Calculated properties

crystal & space group & case & functional & remark & result \\
\hline
rutile-type TiO$_{2}$ with 2 substitutional Ga on the Ti sublattice and 1 vacancy on the O sublattice per 8-formula-unit cell & - & lowest arrangement found, (001) film at 0% biaxial strain, space group Cm, the ideal rutile cell's axes a ≤ b, single domain at 0 K and fixed strain & LDA & the same calculation in r2SCAN+rVV10 missed its lab check; functionals disagree on whether it's polar; undoped rutile TiO2 comes out much too soft & lowest eigenvalue of ε(0) 50.8; intermediate principal static dielectric constant 81.7; largest eigenvalue of the static dielectric tensor 177 \\
reaction Ti(N(CH3)2)2(NH2)(Cp)* + H* → Ti(N(CH3)2)(NH2)(Cp)* + HN(CH3)2* on N/Ti-terminated TiN(100) & - & - & rev-vdW-DF2 & - & length of the breaking Ti-N bond in the transition state 2.74 Å; TS N···H distance (bond formation) 1.38 Å; ν$_{imag}$ of the transition state (magnitude, slab frozen) 1109 1/cm; total net Bader charge of the adsorbed species in the TS geometry -0.32 e; zero-point energy contribution to the forward activation barrier 0.02 eV \\
reaction Al(EtCp)* → Al* + (EtCp)* on Al/Ni-terminated NiAl(110) & - & - & RPBE//rev-vdW-DF2 & this method puts whole depositions too far uphill & energy change of the surface reaction, each species adsorbed on its own 1.98 eV \\
the aqueous oxidation of the Ge-Ge bond of Ge(GeH3)(OH)2-GeH3 (a cluster model of germanium) by peracetic acid & - & 3 further explicit waters, etchant at 1 mol/L, multistep oxidation & r²SCAN-D4/SMD//B3LYP-D4 & this method missed its lab check; the change with temperature is unreliable; ωB97M-V's barriers for Ge and SiGe are far above those from measured etch rates & log10 of the per-bond transition state theory rate in s⁻¹ at 80 °C in 1 M etchant 1.9 \\
As$_{2}$Se$_{3}$ (arsenic triselenide) & C2/m & Al interstitial & r²SCAN+rVV10 & - & d$_{NN}$(Al–Se) at q = +3 2.54 Å; d$_{NN}$(Al–Se) at q = +1 2.37 Å \\
gas-phase dissociative ionization e⁻ + Al(MeCp)Me → Al(MeCp)⁺ + CH3 + 2 e⁻ & - & - & PBE0-D3(BJ)//ωB97X-D3(BJ) & not checked against measurements & thermochemical threshold at 0 K 8.46 eV \\
indium-doped wurtzite AlN (16.7% of cation sites) & - & (0001) film at -2% biaxial strain, one quasi-random Al40In8N48 cell & LDA & the same calculation in r2SCAN+rVV10 missed its lab check & electromechanical coupling factor kt² 3.5 % \\
OH-covered Si-terminated ZrSi$_{2}$(021) (c < a < b setting) & - & 0.92 nm² cell & rev-vdW-DF2 & the surface itself rearranges; at best metastable in rev-vdW-DF2; lies above a mixture of thinner and denser layers in rev-vdW-DF2; may be far too high, as forms that rebuild the surface were set aside & work function Φ at 16.4 nm⁻² 3.46 eV; mean atoms-in-molecules (Bader) net charge per adsorbate at 16.4 per square nanometre -0.81 e \\
AsH3 adsorbed on Ru(0001), with a full layer of H in fcc hollows & - & coverage 0.99 per nm², intact & RPBE & - & closest bonding distance of adsorbate As to surface Ru 2.61 Å \\
gas-phase dissociative electron attachment e⁻ + RhCp(CO) → Rh(CO)⁻ + Cp & - & - & r²SCAN-D4//ωB97X-D3(BJ) & not checked against measurements; a ground state's spin is unsure & thermochemical threshold at 0 K 1.62 eV \\
layered hexagonal (held flat) AlN with Ga on 16.7% of the cation sites & - & stress-free, one quasi-random Al40Ga8N48 cell & r2SCAN & the same calculation in HSE06 missed its lab check & computed bandgap energy (counting any defect levels) 3.54 eV \\
Mg_Cu defect 2.5 Å below the Cu(110) surface & - & - & RPBE on rescaled rev-vdW-DF2 geometries & the same calculation in rev-vdW-DF2 missed its lab check on pure metals & substitutional energy of Mg at the Cu site (μ_Mg and μ_Cu from the pure solids) -0.18 eV; segregation energy E$_{seg}$ with respect to the same type of site at a depth of 3.7 Å (negative if this site is favoured) -0.09 eV \\
wurtzite AlN co-doped with Be (4.17% of cation sites) and Ge (4.17% of cation sites) & - & stress-free, one quasi-random Al44Be2Ge2N48 cell & LDA & the same calculation in HSE06 missed its lab check & computed bandgap energy (counting any defect levels) 4.01 eV \\
diffusion of the Cu self-interstitial along the coincidence interface of Al-terminated θ-CuAl2(001) with TiN(001) & - & matched at 1:4 surface cells, rotated by 0°, TiN strained by 0.3% and 0.3% & r2SCAN & this method missed its lab check; an idealized interface & migration energy along [010] 1.78 eV; migration energy along [-100] 1.78 eV; excess migration barrier over bulk for the easiest direction 1.04 eV; migration barrier in the easiest direction minus the bulk's, plus the segregation energy -0.50 eV \\
O(2×1)/Mo(110) with threefold-hollow adsorption at θ_O = 0.5 & - & surface Mo atom (bonded to O and 10 Mo, and to I of the adsorbate; 1.1 Å below the adsorbate-free surface's top heavy atom) beside intact adsorbed EtI, coverage 0.89 per nm² & PBEsol ΔSCF on r²SCAN+rVV10 geometries & its lab check passed, but had no case like this & Mo 3d5/2 BE (vs. E$_{F}$, one-point calibration to experiment) 228.05 eV; Mo 3d5/2 binding energy shift relative to the substrate peak 0.16 eV \\
Ta$_{2}$Be & I4/mcm & r2SCAN structure & PBEsol + Boltzmann transport with a constant mean free path & the same calculation in r2SCAN missed its lab check & Hall carrier density at 295 K from the absolute value of the average Hall coefficient 2.51 ×10²² cm⁻³; 295 K Hall mobility per nm of MFP 2.26 cm²/Vs \\